Task: estimate the SG4 result for KIn3As2Se2 (space group P-4m2).
Answer: calculated min. direct gap 0.333 eV

Q: What does HSE06+D3 give for C$_{18}$H$_{12}$N$_{4}$ (space group P$\bar{1}$, No. 2) (at a pressure of 1.5 GPa)?
A: The calculated min. direct gap is 2.162 eV.

Q: What does rVV10 give for C$_{6}$H$_{3}$I$_{2}$NSe$_{3}$ (space group P$\bar{1}$, No. 2)?
A: The volume per atom is 18 Å^3/atom.

Task: estimate the rev-vdW-DF2 result for S1 Se1 V1 (space group Pm, No. 6) (AFM, alternating (001) planes).
Answer: volume per atom 18 Å^3/atom

Task: estimate the PBEsol result for B1 Pd2 (space group P6$_{3}$/mmc, No. 194).
Answer: calculated band gap 0.0 eV

Task: estimate the HSE06 result for Ge3 Si1 V4 Zr4 (space group Pm, No. 6).
Answer: calculated band gap 0.0 eV

Q: What does HSE06 give for Bi1 La2 Te1 (space group Cmme, No. 67) ((001) in-plane biaxial strain of +1.5%, no out-of-plane cell relaxation)?
A: The calculated band gap is 0.0 eV.

Q: What does r2SCAN give for Y2Pd3ZnSi4 (space group P-4m2) (+2% biaxial strain in the (001) plane, other dimensions held)?
A: The mean NN distance is 2.592 Å, the minimum first-shell distance around Y is 3.161 Å and the d$_{max}$ from Y to its first coordination shell is 3.308 Å.

Q: What does HSE06 give for As3 B2 P1 Sb2 (space group Cm, No. 8)?
A: The calculated band gap is 0.0 eV.

Q: What does HSE06 give for ZnCd5Se3Te3 (space group Pm)?
A: The crystal density is 5.565 g/cm³, the mean NN distance is 2.673 Å, the cell parameter a is 7.693 Å, the lattice constant b is 4.434 Å, the c lattice constant is 10.91 Å and the lattice parameter β (conventional cell) is 90.14 °.

Task: estimate the WC result for Cu2O (space group Fd-3m).
Answer: calculated min. direct gap 1.109 eV
In the lab, Cu2O (Pn-3m) shows a band gap of 2.2 eV (0 K).

Q: What does HSE06 give for Co1 Ni1 Si4 Ti2 (space group Pm, No. 6)?
A: The E$_{f}$ is -0.5 eV per atom.

Q: What does SCAN give for YbFCl (space group P4/nmm) (at 6 GPa)?
A: The strong-absorption onset (α = 10 μm⁻¹) is 8.100 eV, the reflectance (589 nm) is 8.859 %, the n(589 nm) is 1.847, the Im(ñ) at 589 nm is 0.000, the n(193 nm) is 2.119 and the Im(ñ) at 193 nm is 0.001.

Task: estimate the r2SCAN result for Al4N2PAs (space group Cm).
Answer: electronic DOS in a window of about ±0.2 eV centered on the Fermi energy 0.060 states/eV per atom

Q: What does r2SCAN give for PuCu2Si2 (space group I4/mmm)?
A: The electronic DOS in a window of about ±0.4 eV centered on the Fermi energy is 0.699 states/eV per atom and the maximum atom-resolved spin moment is 4.893 Bohr magnetons.

Task: estimate the MGGAC result for MoPt2Se6 (space group C2/m).
Answer: total magnetic moment per atom 0.2 μ_B/atom

Q: What does MGGAC give for Ag2 Bi3 In1 (space group Amm2, No. 38) ((001) in-plane biaxial strain of +1.5%, no out-of-plane cell relaxation)?
A: The calculated band gap is 0.0 eV.

Q: What does r2SCAN give for Sc2MnVO6 (space group R3)?
A: The total magnetic moment per atom is 0.6 μ_B/atom.

Q: What does PET-OMat-S (machine-learned potential) give for Mg3 Se2 Te3 Zn2 (space group Imm2, No. 44)?
A: The Voigt–Reuss–Hill shear modulus is 16.34 GPa, the aggregate Young's modulus Y (VRH) is 43.25 GPa, the Poisson's ratio (Voigt–Reuss–Hill average) is 0.323, the polycrystalline longitudinal sound velocity is 3.877 km/s, the polycrystalline transverse sound velocity is 1.981 km/s and the Debye temperature (elastic) is 213.4 K.

Task: estimate the SCAN+rVV10 result for Ga4 In1 P1 Sb4 (space group I$\bar{4}$, No. 82).
Answer: E$_{f}$ -0.2 eV per atom

Q: What does r2SCAN give for Ge3 Se4 (space group C2/m, No. 12) (under biaxial strain of -1.6% in the (010) plane)?
A: The cell parameter a is 14.26 Å, the lattice constant b is 3.802 Å, the c lattice constant is 6.490 Å, the crystal density is 5.622 g/cm³, the mean NN distance is 2.625 Å and the minimum first-shell distance around Se is 2.582 Å.

Task: estimate the r2SCAN result for Pt4 Rh3 (space group Immm, No. 71) (under uniaxial strain of +2.4% in the [001] direction).
Answer: cell parameter a 2.735 Å, lattice constant b 3.832 Å, c lattice constant 19.72 Å, crystal density 17.50 g/cm³, mean NN distance 2.733 Å and minimum first-shell distance around Rh 2.732 Å

Q: What does PET-OMat-S (machine-learned potential) give for Sc2Hf2Pd9Pt3 (space group I4/mmm)?
A: The E$_{f}$ is -0.9 eV per atom.

Task: estimate the LDA result for Ag2CdZn3Ga2S8 (space group P1) (at 4 GPa).
Answer: calculated min. direct gap 1.637 eV